crystal; symmetry; system; functional; remark; result
intermetallic SrMg6In6; C2/m; neutral Mg monovacancy (site 3 of 3), calculated in a cell of 26 atoms; r²SCAN+rVV10; -; density of states within about 0.4 eV of the Fermi level 0.393 states/eV per atom
Mo3S2SeTe3; Cm; -; HISS; -; theoretical smallest direct gap 1.753 eV
barium scandium iridium oxide BaScIrO6; P312; (11-20) face, film thickness 5.3 Å; DFT (r2SCAN); -; ionization potential 6.21 eV
Ti5Co6Ni; Immm; -; DFT (PBEsol); -; elastic Debye temperature 445.2 K
intermetallic NbW2; Cmmm; (100) face, film thickness 4.8 Å; hybrid DFT (HSE06); -; density of states within about 0.2 eV of the Fermi level 0.751 states/eV per atom
vanadium tungsten silicide VW4Si3; I4/mcm; (101) face, film thickness 10.7 Å; DFT (PBEsol); -; work function 4.59 eV
intermetallic Pd7Cu5; C2/m; (100) face, film thickness 3.6 Å; hybrid DFT (HSE06); doubtful; density of states within about 0.2 eV of the Fermi level 0.559 states/eV per atom
Cu2CoGeO5; C2/m; -; MS-PBEl; -; net moment 0.56 μB per atom
alpha′-AlH3; -; Zn-for-Al substitution (site 1 of 2), on 1 of 18 sublattice sites; WC; doubtful: the moment doesn't fit the electron count, so bands are partly filled on this k-mesh; "net spin moment of the cell 0.823 μB; largest spin moment on one atom 0.104 μB"
CdIn2GeAs4; I-42m; -; MACE-MPA-0+D3(BJ) (machine-learned potential); -; "elastic constant C44 30.05 GPa; Poisson's ratio (Hill average) 0.349; longitudinal speed of sound in a polycrystal 3.949 km/s; transverse speed of sound in a polycrystal 1.903 km/s; elastic Debye temperature 212.1 K"
zirconium vanadium manganese germanide Zr2VMnGe2; P-4m2; -; DFT (PBEsol); "doubtful; without LO-TO splitting"; top optical phonon 324 cm⁻¹
L10 CoNi; -; (110) face, film thickness 6.9 Å; EAM (force field); -; surface energy 2.76 J/m²